- AlN, lithium on the aluminum site complexed with zinc on the aluminum site, charge 0, spin 3/2, about Cs symmetry: hybrid DFT (HSE06) sum of Al atomic spin populations 0.01 electrons, sum of Li atomic spin populations 0.11 electrons, sum of N atomic spin populations 2.85 electrons, sum of Zn atomic spin populations 0.04 electrons
- α-Al2O3, silicon on the aluminum site complexed with silicon on the aluminum site, charge -1, spin 1/2, about C3 symmetry: hybrid DFT (HSE06) (remark: this charge is never the stable one) sum of Al atomic spin populations 0.06 electrons, sum of O atomic spin populations 0.43 electrons, sum of Si atomic spin populations 0.51 electrons